When CaCoIrSi2 (I-4m2, no. 119) is calculated with PET-OMat-S (machine-learned potential), the Hill shear modulus is 81.10 GPa, the Young's modulus (Voigt–Reuss–Hill average) is 200.5 GPa, the C11 is 235.0 GPa, the C12 is 86.83 GPa, the C13 is 74.41 GPa and the C33 is 202.0 GPa.
We ran PBEsol on ordered Cd0.875Hg0.125Se0.875Te0.125 (P3m1, no. 156) and found that its Hill shear modulus is 14.21 GPa, its Young's modulus (Voigt–Reuss–Hill average) is 38.94 GPa, its C11 is 69.82 GPa, its C12 is 43.23 GPa and its C13 is 35.88 GPa.
We ran BEEF-vdW on YAgSnPbS4 (P2/m) and found that its Hill shear modulus is 24.71 GPa, its Young's modulus (Voigt–Reuss–Hill average) is 64.84 GPa, its VRH Poisson's ratio is 0.312, its longitudinal sound speed in the polycrystalline material is 4.042 km s⁻¹, its polycrystalline transverse sound velocity is 2.114 km s⁻¹ and its Debye temperature from elastic wave velocities is 242.6 K.
We ran HSE06 on LaY3Cu4S4Te4 (P1) and found that its Hill shear modulus is 29.45 GPa, its Young's modulus (Voigt–Reuss–Hill average) is 76.94 GPa, its mixing energy relative to YCuSTe and LaCuSTe in the P21/c structure is 2.574 meV/atom, its VRH Poisson's ratio is 0.306, its longitudinal sound speed in the polycrystalline material is 4.162 km s⁻¹ and its polycrystalline transverse sound velocity is 2.200 km s⁻¹.
We ran PET-MAD-S 1.6 (machine-learned potential) on F6LuRb3 (C2/m, no. 12) and found that its Hill shear modulus is 9.44 GPa, its Young's modulus (Voigt–Reuss–Hill average) is 25.92 GPa, its VRH Poisson's ratio is 0.372, its longitudinal sound speed in the polycrystalline material is 3.213 km s⁻¹, its polycrystalline transverse sound velocity is 1.450 km s⁻¹ and its Debye temperature from elastic wave velocities is 178.9 K.
When ordered Zr0.5Ti0.5PtSi (Pmc21, no. 26) is calculated with MACE-MPA-0 (machine-learned potential), the Hill shear modulus is 93.11 GPa, the Young's modulus (Voigt–Reuss–Hill average) is 240.4 GPa, the VRH Poisson's ratio is 0.291, the longitudinal sound speed in the polycrystalline material is 5.557 km s⁻¹, the polycrystalline transverse sound velocity is 3.017 km s⁻¹ and the Debye temperature from elastic wave velocities is 399.0 K.
We ran PET-OMat-S (machine-learned potential) on ordered Sn0.25Ge0.75S1.5Se0.25Te0.25 (R3m, no. 160) and found that its Hill shear modulus is 26.35 GPa, its Young's modulus (Voigt–Reuss–Hill average) is 66.09 GPa, its C11 is 82.35 GPa, its C12 is 26.59 GPa, its C13 is 22.24 GPa and its C33 is 96.85 GPa.
When Fe2Ni5Pd4 (C2/m, no. 12) is calculated with MACE-MPA-0 (machine-learned potential), the Hill shear modulus is 73.29 GPa, the Young's modulus (Voigt–Reuss–Hill average) is 194.2 GPa, the highest phonon frequency at q = 0 for the cell used in the calculation is 230.6 1/cm, the VRH Poisson's ratio is 0.325, the longitudinal sound speed in the polycrystalline material is 5.391 km s⁻¹ and the polycrystalline transverse sound velocity is 2.746 km s⁻¹.
When SrMgIn3 (F222) is calculated with PET-OMat-S (machine-learned potential), the Hill shear modulus is 18.56 GPa, the Young's modulus (Voigt–Reuss–Hill average) is 47.22 GPa, the VRH Poisson's ratio is 0.272, the longitudinal sound speed in the polycrystalline material is 3.357 km s⁻¹, the polycrystalline transverse sound velocity is 1.879 km s⁻¹ and the Debye temperature from elastic wave velocities is 203.1 K.
We ran PET-OMat-S (machine-learned potential) on C2CrTaV (R3m, no. 160) and found that its Hill shear modulus is 112.6 GPa, its Young's modulus (Voigt–Reuss–Hill average) is 292.8 GPa, its C11 is 438.2 GPa, its C12 is 129.2 GPa, its C13 is 163.5 GPa and its C33 is 414.4 GPa.
When Au9Ti (C2/m, no. 12) is calculated with MACE-MPA-0 (machine-learned potential), the Hill shear modulus is 24.06 GPa, the Young's modulus (Voigt–Reuss–Hill average) is 68.06 GPa, the VRH Poisson's ratio is 0.415, the longitudinal sound speed in the polycrystalline material is 3.119 km s⁻¹, the polycrystalline transverse sound velocity is 1.191 km s⁻¹ and the Debye temperature from elastic wave velocities is 154.0 K.
We ran PET-MAD-S 1.6 (machine-learned potential) on Ag2BiSbSe4 (Imma) and found that its Hill shear modulus is 18.84 GPa, its Young's modulus (Voigt–Reuss–Hill average) is 51.07 GPa, its VRH Poisson's ratio is 0.355, its longitudinal sound speed in the polycrystalline material is 3.386 km s⁻¹, its polycrystalline transverse sound velocity is 1.604 km s⁻¹ and its Debye temperature from elastic wave velocities is 185.1 K.